Calculated properties

| Formula | Space group | Case | Theory | Remark | Result |
|---|---|---|---|---|---|
| a-Ta24Ti36N40 | - | melt-quenched | r2SCAN on PBEsol geometries | a learned potential made the glass | approximate tantalum share of the summed partial densities of states at the Fermi energy 36 %; approximate titanium share of the summed partial densities of states at the Fermi energy 58 %; approximate nitrogen share of the summed partial densities of states at the Fermi energy 7 % |
| InGaZnO4 (R3m) with Ce on 11.1% of the In sites (1.4×10²¹ cm⁻³) | - | crystal with Ga and Zn in separate layers, periodic array of neutral dopants, at the undoped r2SCAN lattice, no spin-orbit coupling | r2SCAN meta-GGA | not checked against measurements; dopant states pin the Fermi level, so the carrier count is an estimate | mean energy of the second-lowest majority-spin Ce f level in the conduction band (above the valence band edge) 4.06 eV; bottom of the second-lowest majority-spin Ce f level in the conduction band (above the valence band edge) 3.74 eV; top of the second-lowest majority-spin Ce f level in the conduction band (above the valence band edge) 4.23 eV; filling of the second-lowest majority-spin Ce f level in the conduction band 0.0 %; share on Ce of the second-lowest majority-spin Ce f level in the conduction band 90 % |
| HfZrO4 (hafnium zirconium oxide) | No. 7 | N interstitial, net spin 0 μB at charge +5 and 1 μB at charge +4, in a metastable form at charge +5 | HSE06 hybrid DFT | a lower electronic state was found; one charge is never the lowest (negative U); an unsure charge correction; a lower structure may be missing; such values missed their lab check | reorganization energy in charge state +5, from the optimized geometry of charge state +4 1.54 eV; Huang–Rhys factor S for relaxation in charge state +5 from the geometry of charge state +4 40; effective phonon energy ħΩ in charge state +5, along the +5/+4 configuration coordinate 35 meV; reorganization energy in charge state +4, from the optimized geometry of charge state +5 1.60 eV; Huang–Rhys factor S for relaxation in charge state +4 from the geometry of charge state +5 40; effective phonon energy ħΩ in charge state +4, along the +5/+4 configuration coordinate 36 meV |
| bare ruthenium (0001) substrate | - | band of the rock of CH3 bonded to Al (the lower in wavenumber of 2 such; one mode per cell) at the reacting site after the step AlMe2(OiPr) → AlMe(OiPr)* + Me*, 1.0 nm² cell | rev-vdW-DF2 | such values missed their lab check in r2SCAN+rVV10; the product may have lower forms | harmonic frequency ω 601 cm-1 |
| surface-hydroxylated m-HfO2(001) (7.6 OH_br/nm²) | - | surface Hf atom (bonded to 6 O, and to F of the adsorbate; 1.1 Å below the adsorbate-free surface's top heavy atom) beside intact adsorbed MoF6, coverage 0.95 per nm² | r2SCAN ΔSCF on r2SCAN+rVV10 geometries | its lab check passed, but had no case like this; its calibration, in a metal, may not carry over; at best metastable, as a reacted form is lower; less sure for a transition metal in a compound | binding energy Eb of the hafnium 4f7/2 level with respect to the vacuum level of the surface without adsorbates (calibrated to one measured line) 21.85 eV |
| In at the Σ9 (111)/(-1-15)[1-10] asymmetric tilt grain boundary in fcc Cu | - | one solute atom per 1.00 nm² | GGA-PBEsol | only its sign in r2SCAN was checked against measurements | effect of solute on work of separation, per solute atom, Rice-Wang (positive = cohesion-enhancing, negative = embrittling), without solute rearrangement to other surface sites -0.54 eV |
| zinc-blende CdS | No. 216 | Be dopant on a Cd site, with the pure elements as reservoirs | r2SCAN with HSE06 band edges | not checked against measurements | formation energy ΔEf with the Fermi level at the center of the bandgap -0.25 eV; ground-state defect charge for EF − EV = Eg/2 0.00 e |
| H-passivated Ge(001)-(2×1) | - | reaction Ge2H6(g) + H* → GeH3* + GeH4(g) (exchange with a surface group; the molecule's Ge atom gives one of its own H atoms to the leaving group, and takes the surface's) at a surface Sn atom next to Ge, 2.56 nm² cell | rev-vdW-DF2//r2SCAN+rVV10 | not checked against measurements; a lower path may exist; the path's product lies well above the lowest | barrier for the back reaction of the adsorbed products 0.73 eV |
| CuAu-type GaInAs2 | - | Zn-H pair (Zn(Ga)–H(i)), In and Ga in alternate (001) planes (the real alloy is mostly random), charge 0, Cs symmetry, local vibrational mode: the 3rd highest of 3, a bend or wag of H across its bond to As | r2SCAN meta-GGA | - | KE(defect H)/KE(mode) 0.94; fraction of the mode's kinetic energy on one As atom 1.52 Å from the defect H atom 0.03; angle between the c axis and the displacement of the defect H atom 90 deg |
| cleavage of CH4* into CH3* and H* on IrAl(110) with Al/Ir termination and 7.8 preadsorbed CH3 per nm² | - | 1.02 nm² cell | RPBE//rev-vdW-DF2 | the barrier may be too high, as the path starts above the reactants' lowest state | activation barrier relative to the adsorbed reactant 2.66 eV; reverse reaction barrier with respect to separately adsorbed products 0.58 eV; transition-state energy referenced to the vapor-phase reactant 2.70 eV; change in apparent activation energy relative to the clean surface, both measured from the gas phase 1.72 eV |
| SiO2 | - | primary knock-on oxygen atom, α-quartz structure, bonded to 2 Si, 180-atom cell at 0 K, kicked about 3° off the line of one of its bonds, towards that neighbour, 3° from pointing at a bonded neighbour, 71° from the c axis, on a line that passes 0.1 Å from the Si atom 1.6 Å ahead, one trajectory after a recoil of 51.4 eV | r2SCAN molecular dynamics | the pseudopotentials are a few % off in the closest collision | PKA displacement magnitude Δr(t = 27.94 fs) 1.21 angstrom; PKA displacement magnitude Δr(t = 41.18 fs) 1.83 angstrom; PKA displacement magnitude Δr(t = 63.21 fs) 2.55 angstrom; PKA displacement magnitude Δr(t = 93.91 fs) 3.35 angstrom; PKA displacement magnitude Δr(t = 141.69 fs) 3.58 angstrom; PKA displacement magnitude Δr(t = 209.75 fs) 3.96 angstrom |
| reaction Cu(Me-amd)* → Cu* + Me-amd* on Al-terminated θ-CuAl2(001) precovered with 6.8 CH3 per nm² | - | 1.46 nm² cell, Me-amd: N,N'-dimethylacetamidinate | rev-vdW-DF2 | this method missed its lab check on clean surfaces' barriers; the surface itself rearranges; the layer rearranges into a higher form than its reference, and a lower one may exist; the saddle has no imaginary mode on a rigid slab | activation barrier relative to the adsorbed reactant 0.21 eV |
| gas-phase dissociative electron attachment e⁻ + Htriaz → (CH3)2CHNHNNC(CH3)2 + H⁻ | - | parent molecule: 1,3-diisopropyltriazene | CCSD(T)//ωB97X-D3(BJ) | not checked against measurements | 0 K thermochemical limit for the reaction 2.62 eV |
| CoAl | Pm-3m | (110) surface, 16.0 Å slab, relaxed in the 1×1 cell, cut between atomic planes 1.99 Å apart, with Co and Al outermost on both sides, for the outermost Al atom | r2SCAN meta-GGA | - | out-of-plane displacement Δz from the bulk site (positive outward) 0.10 angstrom; displacement parallel to the surface from the ideal bulk site 0.00 angstrom; q_Bader 1.54 e; minimum Al-Co distance 2.449 angstrom |
| surface dissociation step SiICH3* + * → SiCH3* + I* on Si/Ti-terminated Ti5Si3(0001) | - | - | rev-vdW-DF2 | the program warned about an electronic state; the saddle is mainly another motion than the bond's breaking | dTS(Si-I), breaking bond 2.71 angstrom; rigid-slab imaginary frequency at the first-order saddle point, given as a positive number 15 cm-1; net Bader charge on the adsorbate in the activated complex -0.48 e; ΔE_ZPE‡ for the forward reaction 0.01 eV |
| the reaction Ir(C2H4)2(acac)* → Ir(C2H4)2* + acac* on Ir(211) precovered with 7.7 CO per nm² | - | 1.82 nm² cell, acac: acetylacetonate | RPBE//rev-vdW-DF2 | the barrier may be too high, as the path starts above the reactants' lowest state; DFT didn't follow the whole path | transition-state energy referenced to the vapor-phase reactant 3.80 eV |